Crystal, System, Theory, Remark, Result
acac* → CH₃C(O)CC(CH₃)O* + H* on the Mo(110) surface, acac: acetylacetonate, optB88-vdW//rev-vdW-DF2, not checked against measurements, energy of reaction with all species adsorbed separately -0.47 eV
reaction Ir(acac)(CO)2* + O* → Ir(CO)2* + CH3C(O)2CHC(CH3)O* on Ir(111), acac: acetylacetonate, optB88-vdW//rev-vdW-DF2, this method puts whole depositions too far uphill, energy of reaction with all species adsorbed separately 0.56 eV
bond scission of adsorbed CHCHCHCCCHO that gives CCHCHCCCHO* and H* on rhodium (211), -, rev-vdW-DF2, not checked against measurements, energy of reaction with all species adsorbed separately -0.41 eV
cyclo[C(CHCH)CHCHCHCH]* + O* → cyclo[C(CHC)CHCHCHCH]* + OH* on Ru(10-11), -, rev-vdW-DF2, not checked against measurements, energy of reaction with all species adsorbed separately 0.18 eV
SiCl₃CH₃* → CH₃* + SiCl₃* on Ni-terminated δ-Ni₂Si(100) (b < a < c), -, r2SCAN+rVV10//rev-vdW-DF2, not checked against measurements, energy of reaction with all species adsorbed separately -0.29 eV
surface reaction Mo(NH₃)F₅(ads) → MoF₅(ads) + NH₃(ads) on Mo/N-terminated β-Mo₂N(001), -, r2SCAN+rVV10//rev-vdW-DF2, this method puts whole depositions too far uphill; may include the slab's own magnetism; the program warned about an electronic state, energy of reaction with all species adsorbed separately -1.81 eV
non-crystalline Al₂O₃ with 7.2 surface OH groups per square nanometer, "reaction C3H9OSi* + H2 → C3H10OSi + H* at a full inhibitor layer of chlorotrimethylsilane (bound by SiMe3Cl + H* → SiC3H9* + HCl; 2.7 per nm²), 1.11 nm² supercell", ωB97M-V//r2SCAN+rVV10, r2SCAN+rVV10 missed its lab check on layers' densities and losses; one patch of a glass that a learned potential made; other bonds change too; the slab has a lower form, "reaction energy from the separated reactants to the adsorbed products 0.94 eV; overall reaction energy, separated reactants to separated products 2.32 eV; product desorption energy 1.38 eV"
reaction Cu(dmap)2* → Cu(dmap)* + dmap* on Cu(111), dmap: 1-dimethylamino-2-propoxide, rev-vdW-DF2, this method puts whole depositions too far uphill, energy of reaction with all species adsorbed separately -0.47 eV
the reaction N2* → 2 N* on Si-terminated hexagonal MoSi2(10-11), -, RPBE//rev-vdW-DF2, not checked against measurements; the surface itself rearranges, energy of reaction with all species adsorbed separately -0.69 eV
pristine W(110), "reaction HfCl4 → HfCl3* + Cl* at a full inhibitor layer of hexanethiol (bound by HexSH → C6H13S* + ½ H2; 6.1 per nm²), 1.48 nm² supercell", optB88-vdW//r2SCAN+rVV10, "not checked against measurements; the inhibitors move aside, over an unknown barrier", reaction energy from the separated reactants to the adsorbed products 1.43 eV
the reaction cyclo[C(CH2CH3)(SiI3)CHCHCHCH]* → (EtCp)* + SiI3* on Ru/Si-terminated CsCl-type RuSi(110), -, RPBE//rev-vdW-DF2, not checked against measurements, energy of reaction with all species adsorbed separately -0.99 eV
reaction AlCpCl* → Al(Cp)* + Cl* on Al/Ir-terminated IrAl(110), -, rev-vdW-DF2, this method puts whole depositions too far uphill, energy of reaction with all species adsorbed separately 0.79 eV
"Si(001)-2×1 surface with a single subsurface C atom beneath the reactive site, otherwise clean", "reaction SiH2* → SiH* + H* (decomposition of an adsorbed fragment; the group's H moves to a surface Si atom that is bonded to its site) bridging neighbouring atoms of two dimers in one row (Si and Si), 2.36 nm² surface cell", HSE06-D3(BJ)//r2SCAN+rVV10, "not checked against measurements; a state with two lone dangling bonds may have a lower, spin-polarized form", E_rxn -0.07 eV
H-terminated Si(001)-(2×1) under +3.0% biaxial strain, "reaction H* + H* → H2(g) (recombinative desorption) with one atom from each of two neighbouring top atoms that aren't dimerised (SiH-H and SiH-H), 2.51 nm² surface cell", r2SCAN+rVV10, not checked against measurements, "reaction energy to the separated products 0.27 eV; reaction energy to the adsorbed products, before desorption 0.26 eV; E_des of the gaseous product 0.01 eV"
amorphous SiO2 with 4.1 OH per nm², "reaction [C2H3O2]* + Ru(EtCp)(NC4H4) → EtCp* + [C2H3O2]Ru(NC4H4) (Ru(EtCp)(NC4H4) = (ethylcyclopentadienyl)(pyrrolyl)ruthenium) at a full inhibitor layer of acetic acid (bound by AcOH + OH* → C2H3O2* + H2O; 3.4 per nm²), 1.45 nm² cell", rev-vdW-DF2//r2SCAN+rVV10, not checked against measurements; one patch of a glass that a learned potential made; the slab has a lower form, "overall reaction energy, separated reactants to separated products 2.54 eV"
non-crystalline HfO₂ with 6.7 surface OH groups per square nanometer, "reaction C3H9Si* + H2O → C3H10OSi + H* at a full inhibitor layer of (dimethylamino)trimethylsilane (bound by SiMe3(NMe2) + H* → SiC3H9* + C2H7N; 2.5 per nm²), 1.19 nm² supercell", ωB97M-V//r2SCAN+rVV10, r2SCAN+rVV10 missed its lab check on layers' densities and losses; one patch of a glass that a learned potential made, "reaction energy from the separated reactants to the adsorbed products -0.24 eV; overall reaction energy, separated reactants to separated products 0.51 eV; product desorption energy 0.75 eV"